Computed values

When Pt(CH3C(O)CHC(CH2)O)(acac) adsorbed on Pt(111) (acac: acetylacetonate) is calculated with rev-vdW-DF2, the net Bader charge of the adsorbate is 0.27 e, the adsorption-induced work function change at a coverage of one adsorbate per 1.69 nm² is -1.22 eV and the largest harmonic frequency of the adsorbed species is 3059 cm-1. When the gas-phase abstraction CrO2Cl2 + CH3 → CrO2Cl + CH3Cl is calculated with ωB97M-V//ωB97X-D3(BJ), the Eckart κ(T) for the highest transition state at T = 100 °C is 1.1, the Eckart κ(T) for the highest transition state at T = 200 °C is 1, the Eckart κ(T) for the highest transition state at T = 300 °C is 1 and the Eckart κ(T) for the highest transition state at T = 400 °C is 1. When the band of the Si-N stretch of NH2 bonded to Si (2 modes per cell) at the reacting site after the step N-H* + Si(nPr)Cl3 → N-Si(nPr)Cl2* + HCl on NH2/NH-terminated β-Si3N4(0001) (6.0 NH2 nm⁻², 6.0 NH nm⁻²) (1.5 nm² surface cell) is calculated with DFT-PBEsol (remark: the product may have lower forms), the average length of the stretching bonds is 1.726 Å. We ran DFT-r2SCAN on the Be(Si) defect in 3C-CSi (F-43m) (N↑ − N↓ equivalent to 1 μB at q = -1 and 0 μB at q = -2) (remark: this method missed its lab check) and found that its double acceptor level (-2/-1) above E_v is 0.90 eV and its double acceptor level (-2/-1) below E_c is 0.82 eV. Experimentally, CSi (6H, P63mc) has a defect level above the valence band of 0.6 eV (for Be, acceptor, second level, thermal ionisation) and a defect level above the valence band of 600 meV (for Be, 300 to 1000 K, acceptor, second of two levels, Hall data). When a surface Cu atom (bonded to 9 Cu, and to Cl of the adsorbate; level with the adsorbate-free surface's top heavy atom; one of 3 alike) beside the adsorbed product of the step BCl3 → BCl2* + Cl* on clean (111) surface of copper (surface concentration Γ = 1.14 nm⁻²) is calculated with r2SCAN+rVV10 (remark: the product may have lower forms), the min. Cu-Cu bond distance is 2.45 Å, the longest Cu–Cu bond length is 2.62 Å and the Cu–Cl bond length to the adsorbate is 2.35 Å. When Ru substituting for Al at the Σ11 (113)[1-10] symmetric tilt grain boundary in L12 Al3Sc (0.9 solute atoms per nm²) is calculated with DFT-PBEsol (remark: not checked against measurements; the solute's site lies off the boundary plane), the most-stable-site segregation energy, bulk Al3Sc same-site reference, negative when bound is 0.15 eV. We ran HSE06-D3(BJ)//r2SCAN+rVV10 on the etch step (*NH)2(*O)Si(OH) + HF(g) + HF(g) → (*NH)2SiF(OH) + *OH + HF(g) (HF breaking the Si-O back bond, with a second HF as the proton's relay) on amorphous Si2N2O with 1.7 NH2, 3.4 OH and 3.4 NH per nm² (at the Si that starts bonded to O at 1.62, O at 1.66, N at 1.70 and N at 1.73 Å, whose 1.66 Å bond breaks, 1.18 nm² cell) (remark: its edge-sharing tetrahedra may be unusually reactive; one patch of a glass that a learned potential made; one site of one small amorphous model; the surface is metastable, as it has a lower form) and found that its calculated E_g (thin slab with surface states, after the step, any gaseous product desorbed) is 5.25 eV, its vacuum-aligned highest occupied level of the product slab, free of gaseous products is -6.76 eV and its lowest unoccupied orbital energy ε_LUMO of the slab relative to E_vac (post-step, any volatile product removed) is -1.51 eV. When Be on Ga's site in β-Ga2O3 (C2/m) (charge 0, spin 1/2, on the Ga site with 4 O at a mean 1.84 Å, about Cs symmetry, nucleus: O with 1 Be at 1.60 Å and 2 Ga at 1.83 to 1.94 Å, 2.69 Å from the atom with the most spin, mean of 2 alike) is calculated with DFT-HSE06, the ¹⁷O hyperfine coupling (A_xx + A_yy + A_zz)/3 is -2.96 MHz, the electron–nuclear dipolar coupling constant T for ¹⁷O (A∥ = A_iso + 2T) is -3.99 MHz, the ¹⁷O quadrupolar coupling constant C_Q is 5.60 MHz, the EFG asymmetry parameter η is 0.42, the spin-up minus spin-down electron count in the atom's Voronoi cell is 0.021 electrons and the l = 0 projected spin population in the atom's PAW sphere is 0.001 electrons. We ran HSE06-D3(BJ)//r2SCAN+rVV10 on the etch step (*Ge)2(*GeH)Si(OH) + HF(g) + H2O(g) → (*Ge)(*GeH)SiF(OH) + *GeH + H2O(g) (HF breaking the Si-Ge back bond, with H2O as the proton's relay) on Si0.5Ge0.5(100), with OH on each dimer's Si and H on its Ge, on alternate sides of the row (at the Si that starts bonded to O at 1.66, Ge at 2.39, Ge at 2.39 and Ge at 2.46 Å, whose 2.39 Å bond breaks, 1.22 nm² cell) (remark: not checked against measurements; a better way to the gas may need less; one random arrangement of the alloy) and found that its desorption energy E_des of the volatile product is 0.56 eV. When the H(i)-Y(Al) associate in wurtzite AlN (charge -1, Cs symmetry, local vibrational mode: the 3rd highest of 3) is calculated with RPBE at r2SCAN's lattice, the harmonic wavenumber ν̃ is 1262 cm-1. We ran PBEsol on r2SCAN geometries on an extra Ni atom in amorphous ZrSiO4 (mean over cells' lowest sites) (remark: not checked against measurements; a learned potential made the glass) and found that its double donor level (+1/+2) above E_v is 1.73 eV and its donor level (0/+1) above E_v is 2.37 eV. We ran DD-PBE0 on HSE06 geometries on Ca on Zr's site next to Ta on Zr's site in monoclinic ZrO2 (P21/c) (charge -2, spin 1/2, about C1 symmetry, nucleus: Ca with 7 O at 2.22 to 2.43 Å, part of the defect, 3.31 Å from the atom with the most spin) (remark: the isotropic part lacks core polarization) and found that its A_iso(⁴³Ca) is -0.35 MHz and its anisotropic ⁴³Ca hyperfine constant b (A∥ = a + 2b) is -0.13 MHz. When cleavage through a sheet of Mn on Ru sites in the (0001) plane of Ru (P63/mmc) (3.95 Mn per nm² or 1 per 4 primitive cells of the plane, neutral cell, cut between atomic planes 2.13 Å apart) is calculated with DFT-r2SCAN (remark: r2SCAN probably overstates the clean faces' magnetism), the unrelaxed E_sep (opening δ = 0.25 Å) is 0.421 J m-2, the unrelaxed E_sep (opening δ = 0.45 Å) is 1.086 J m-2, the unrelaxed E_sep (opening δ = 0.56 Å) is 1.485 J m-2, the unrelaxed E_sep (opening δ = 0.65 Å) is 1.812 J m-2, the unrelaxed E_sep (opening δ = 0.9 Å) is 2.673 J m-2 and the unrelaxed E_sep (opening δ = 1.4 Å) is 3.983 J m-2. When the band of the antisymmetric deformation of CH3 bonded to Ir (mixed with the umbrella of CH3 bonded to N; antisymmetric deformation of CH3 bonded to Si; 2 modes per cell) at the reacting site after the step SiMe3* → SiMe2* + Me* (earlier: SiMe3(NMe2) dissociates at its bond to NMe2) on bare Ir(111) (1.0 nm² cell) is calculated with r2SCAN+rVV10 (remark: such values missed their lab check in r2SCAN+rVV10; the product may have lower forms), the mean harmonic wavenumber weighted by IR intensity is 1431 cm-1 and the harmonic wavenumber with deuterium substituted for hydrogen is 1041 cm-1. We ran HSE06 on r2SCAN geometries on an O atom (bonded to 2 In and 1 Ga; to 2 In, 1 Ga and 1 Zn without the defect; 3.06 Å from the defect) at an O vacancy (charge +2; the missing O was bonded to 1 In and 2 Ga; nearest metals Ga at 2.2 Å, In at 2.2 Å, Ga at 2.8 Å, Zn at 3.0 Å and In at 3.1 Å) in amorphous In-Ga-Zn oxide (In:Ga:Zn = 2:3:1) (remark: such values missed their lab check; a learned potential made the glass) and found that its nuclear quadrupole coupling constant C_Q of ¹⁷O is 4.38 MHz. We ran r2SCAN+rVV10 on an O vacancy plus N close to the interface between amorphous HfO2 and a WS2 monolayer (z = 1.1 Å into amorphous HfO2, with z = 0 at interface 1) (remark: one site in one model; the defect moves or rebonds away from this site; a lower structure may be missing; not checked against measurements) and found that its binding energy E_b referenced to an isolated N atom, positive for a bound state, with the defect charge unchanged at +2 is 1.74 eV, its E_b (>0 bound, free N atom reference) with E_F at the VBM of ML WS2 is 1.85 eV, its binding energy (positive if bound) relative to a free N atom, Fermi level at mid-gap of monolayer WS2 is 2.71 eV and its ΔE_b (positive if bound) vs. a free N atom, E_F = E_c of monolayer WS2 is 4.35 eV. When an O atom (bonded to 3 In at 2.05 to 2.07 Å) in amorphous In-Ga-Zn-O (In:Ga:Zn = 3:1:1) (pristine, quenched model 5) is calculated with LAK on r2SCAN geometries (remark: such values missed their lab check; a learned potential made the glass), the nuclear quadrupole coupling constant C_Q of ¹⁷O is 5.01 MHz. We ran r2SCAN-D4/SMD//B3LYP-D4 on the aqueous cleavage of the Si-Si bond of Si(OH)-Si across the dimer of a nine-atom cage cut from Si(100) and capped with H (a cluster model of silicon) by F⁻ (associative attack at 1 molar etchant, with 3 more water molecules included explicitly) (remark: this method missed its lab check) and found that its relative Gibbs energy of TS1 (Si-F formation, 25 °C, separated reactants taken as zero) is 34.8 kJ/mol. When the v(O)-Y(Zr) associate in ordered Hf0.5Zr0.5O2 (Pc) (polar orthorhombic phase, Hf and Zr in alternate (001) planes, charge 0, spin 1/2, on the O site with 1 Hf and 2 Zr at a mean 2.11 Å, about C1 symmetry, nucleus: Hf with 7 O at 2.04 to 2.27 Å, 3.52 Å from the atom with the most spin) is calculated with PBEsol on HSE06 geometries (remark: the isotropic part lacks core polarization), the isotropic hyperfine coupling constant of ¹⁷⁷Hf is 21.1 MHz and the axial part (A∥ − A_iso)/2 of the ¹⁷⁷Hf hyperfine tensor is 0.63 MHz. We ran DFT-HSE06 on the H(i)-As(N) associate in wurtzite GaN (charge 0, spin 1/2, about Cs symmetry, nucleus: H with 1 N at 1.06 Å and 1 Ga at 1.82 Å, part of the defect, 1.82 Å from the atom with the most spin) (remark: this charge is never the stable one) and found that its isotropic ¹H HFCC a_iso is -48.6 MHz, its electron–nuclear dipolar coupling A_dip of ¹H (A∥ = A_iso + 2A_dip) is 39.4 MHz, its spin-up minus spin-down electron count in the atom's Voronoi cell is 0.239 electrons, its l = 0 projected spin population in the atom's PAW sphere is -0.009 electrons and its p-projected spin magnetization within the atom's PAW sphere is 0.029 electrons. We ran DFT-r2SCAN on the Cr(Al) defect in Al3Ti (I4/mmm) (energetically preferred site among the inequivalent ones) (remark: not checked against measurements) and found that its heat of solution of chromium (references: bulk Cr and bulk Al) is 1.30 eV. When the removal of one surface atom as Co(g) on initially unpassivated cobalt (0001) surface with hydrogen adsorbed to an areal density of 28.5 atoms/nm² (0.63 nm² supercell) is calculated with r2SCAN+rVV10 (remark: not checked against measurements; a lower structure may exist; an upper bound), the removal energy at the easiest site found, with any ligands taken from the surface is 5.37 eV. When Co at the coincidence interface of Cu(111) with two sheets of 2H-MoS2 (area per solute 1.04 nm², supercell with 19:12 surface cells, rotation angle 6.6°, in-plane strains in MoS2 of -0.2% and -0.2%) is calculated with r2SCAN+rVV10 (remark: not checked against measurements; an idealized interface, with no sites tried inside the MoS2), the E_seg,min (from a bulk Cu substitutional site, negative if bound) is -0.04 eV. We ran rev-vdW-DF2 on the reaction HCOOH* → CHOH* + O* on Mo(321) precovered with 9.0 CO per nm² (1.11 nm² cell) (remark: this method missed its lab check on clean surfaces' barriers; the surface itself rearranges; the layer has a lower arrangement that the search missed; the barrier may be too high, as the path starts above the reactants' lowest state; the layer rearranges into a higher form than its reference, and a lower one may exist; the search may have missed a lower arrangement of the layer) and found that its activation energy from the adsorbed reactant is 0.59 eV. We ran r2SCAN with half a core hole on an O atom (neighbours Zn at 1.96 Å (which has 4 O), Zn at 1.97 Å (4 O), Zn at 2.07 Å (4 O), In at 2.21 Å (6 O)) in amorphous In-Zn oxide (In:Zn = 1:2) (defect-free, quenched sample 5, 1 eV broadening, energy scale calibrated to ZnO's measured peak) (remark: such values missed their lab check; a learned potential made the glass) and found that its O K-edge absorption threshold (taken at a cross-section of 0.25 Mb) is 531.84 eV, its absorption-weighted mean photon energy ⟨E⟩ at the O K edge from 528 to 548 eV is 538.57 eV, its location of the 1st of 3 maxima in the O K-edge absorption cross-section is 536.8 eV, its absorption peak position E_peak at the O K edge (peak 2 of 3) is 538.6 eV and its O K-edge photoabsorption peak location (no. 3 of 3) is 546.8 eV. We ran DFT-r2SCAN on the nearest metal to an H on metal at an O vacancy holding two H (charge 0) in amorphous In-Ga-Zn-O (In:Ga:Zn = 1:2:1) (remark: such values missed their lab check; a learned potential made the glass; some sites include a lasting rearrangement of the glass) and found that its magnitude of the ⁶⁷Zn quadrupole coupling constant C_Q, averaged over 4 sites where the metal is Zn is 22.6 MHz, its ⁶⁷Zn NMR quadrupolar coupling magnitude abs(C_Q), lowest of 4 Zn sites is 10.7 MHz, its largest absolute ⁶⁷Zn quadrupole coupling constant C_Q among 4 sites occupied by Zn is 49.2 MHz, its variability (1 SD) in the magnitude of the ⁶⁷Zn QCC (C_Q) across 4 Zn-occupied sites is 17.9 MHz, its ⁷¹Ga nuclear quadrupole coupling constant C_Q (mean absolute value, 9 sites with Ga in that position) is 18.4 MHz and its ⁷¹Ga QCC magnitude (C_Q), min. of 9 sites where the metal is Ga is 8.7 MHz. We ran DFT-r2SCAN on the v(Zn)-Al(Zn) associate in zinc-blende SeZn (charge -1, Cs symmetry, local vibrational mode: the 2nd highest of 3, mainly a stretch of Se-Al) and found that its fraction of the mode's kinetic energy localized on the defect's Al atom is 0.81, its higher of the kinetic energy distribution (KED) fractions for the 2 selenium atoms 2.43 Å from the defect's aluminum is 0.10, its lower of the kinetic energy distribution (KED) fractions for the 2 selenium atoms 2.43 Å from the defect's aluminum is 0.03 and its angle between ⟨111⟩ and the displacement of the defect Al atom is 15 deg. When the reaction Ni(CH2CHCH2)(Cp)* → Ni(Cp)* + CH2CHCH2* on Ni-terminated δ-Ni2Si(100) (axes b < a < c) precovered with 7.6 H per nm² (supercell area of 1.05 nm²) is calculated with r2SCAN+rVV10//rev-vdW-DF2 (remark: the same calculation in rev-vdW-DF2 missed its lab check on clean surfaces' barriers; the layer rearranges into a higher form than its reference, and a lower one may exist; an adsorbate's ring lies on the surface, and has nearly left its metal; close to its periodic image, so may depend on the cell's size; a lower path may have been missed; only an estimate, as no saddle converged), the activation energy from the adsorbed reactant is 0.69 eV. When the Si(Al)-Mg(Al) associate in alpha-Al2O3 (defect charge +1, electron spin 1/2, point symmetry ~C1) is calculated with DFT-HSE06, the N↑ − N↓ summed over all Al atoms is -0.02 electrons, the N↑ − N↓ summed over all Mg atoms is 0.00 electrons, the N↑ − N↓ summed over all O atoms is 1.02 electrons and the N↑ − N↓ summed over all Si atoms is 0.00 electrons. When a freestanding 0.82-nm-diameter nanowire oriented along the [001] direction of HfSi2 (Cmcm) (12-atom Hf4Si8 repeat unit) is calculated with PBEsol on rescaled r2SCAN geometries (remark: this method missed its lab check on elements' work functions), the work function Φ is 4.08 eV. We ran DFT-r2SCAN on a Ga dangling bond with two As and one O back-bond near the Al2O3/cation-terminated In0.5Ga0.5As(001) interface (0.5 Å into the In0.5Ga0.5As from interface 2, the lower cation-terminated (001) face of In0.5Ga0.5As against Al2O3, total charge 0, reaction: Ga• + H2S → Ga-SH + H) (remark: one path at one site in one model; the released atom ends up bonded, not free; the end is hardly a minimum; not checked against measurements) and found that its final-state energy, E_FS, with the bare neutral dangling bond and H2S in the gas phase as the energy zero is 0.69 eV. When the reaction H(g) + Cl* → HCl(g) (abstraction by a radical) at a surface C atom on diamond(001)-2×1, otherwise covered with H (C-H at a neighbouring site, 1.01 nm² periodic surface cell) is calculated with HSE06-D3(BJ)//r2SCAN+rVV10 (remark: not checked against measurements), the reactant adsorption energy (negative if bound) is -0.02 eV, the reaction energy after desorption of the gaseous product, relative to the separated reactants is -0.54 eV, the reaction energy excluding product desorption (separated reactants to adsorbed products) is -0.72 eV and the desorption energy E_des (gaseous product) is 0.18 eV.